1. Ge2N2O (Cm), F substituting for O, 1 in 6: SevenNet-l3i5 (machine-learned potential) ΔE_sub 0.55 eV
2. AlB2-type YB2, carbon dopant on a boron site, 12.5% C-doped: PW91 density of electronic states g(E) within roughly 0.4 eV on either side of the Fermi level 0.285 states/eV per atom